- Na$_{2}$PmAcTe$_{4}$ (P2/m): HSE06 (remark: 4f levels left out) calculated smallest valence-to-conduction band separation at the same k-point 2.02 eV, calculated E$_{gap}$ with SO coupling 1.73 eV, calculated direct band gap with SOC 1.75 eV